Crystal & Symmetry & Case & Functional & Remark & Result \\
\hline
cesium rubidium molybdenum fluoride CsRb$_{2}$Mo$_{3}$F$_{12}$ & R$\bar{3}$m, rhombohedral & - & r2SCAN+U & - & opposite-spin valence band edge below the VBM 2.72 eV; E$_{CBM}$(opposite spin) − E$_{CBM}$ 0.28 eV \\
Sc$_{4}$La$_{2}$Ge$_{3}$O$_{2}$ & I4/mmm, tetragonal & - & r²SCAN & - & magnitude of C$_{Q}$(Sc) 15.3 MHz; position of the highest-frequency peak in the scandium NQR spectrum 3.25 MHz; principal EFG component V$_{zz}$ at the O site -0.67 ×10²¹ V/m²; O quadrupolar asymmetry parameter η$_{Q}$ 0.00; magnitude of C$_{Q}$(O) 0.416 MHz; position of the highest-frequency peak in the oxygen NQR spectrum 0.125 MHz \\
francium technetium oxide Fr$_{3}$TcO$_{3}$ & P2$_{1}$/m, monoclinic & - & r2SCAN+rVV10 & - & Néel transition temperature 3.7 K; mean-field ordering temperature 5.9 K; Curie–Weiss θ 1.7 K; magnon bandwidth 2.3 meV; spin-wave velocity v$_{sw}$ (maximum) 0.69 km s⁻¹; minimum spin-wave velocity 0.23 km s⁻¹ \\
Ca-Pt-In-Al compound Ca$_{2}$Pt$_{5}$InAl$_{2}$ & P4/mbm, tetragonal & - & r²SCAN & - & number of 5d electrons per platinum atom in filled states 9.2; normalized first moment of the occupied Pt 5d projected density of states about E$_{F}$ -3.66 eV; number of 5s electrons per indium atom in filled states 1.2; normalized first moment of the occupied In 5s projected density of states about E$_{F}$ -6.31 eV; number of 5p electrons per indium atom in filled states 2.4; normalized first moment of the occupied In 5p projected density of states about E$_{F}$ -3.51 eV \\
strontium platinum silicide Sr$_{2}$PtSi$_{2}$ & C2/m, monoclinic & - & r²SCAN & metallic, and in good metals electrons carry most of the heat & K/μ 2.19; compressional wave velocity 3.99 km s⁻¹; sound velocity v$_{T}$ (shear mode) 2.13 km s⁻¹; mean sound speed 2.37 km s⁻¹; Debye temperature T$_{D}$ 244 K; minimum lattice contribution to the thermal conductivity 0.54 W m-1 K-1 \\
EuBaNaSi$_{3}$O$_{9}$ & P2$_{1}$2$_{1}$2$_{1}$, orthorhombic & - & r²SCAN & - & m*$_{h}$,a 21 m₀; m$_{h}$* along b 31 m₀ \\
ScNiIr2 & P4/mmm & - & r²SCAN & - & resistivity–mean free path product along the worst axis 9.91 ×10⁻¹⁶ Ω m² \\
Y3Pt12Sb & P4/mmm & 121Sb Mössbauer spectrum & r²SCAN & - & Sb IS vs. InSb 0.48 mm/s \\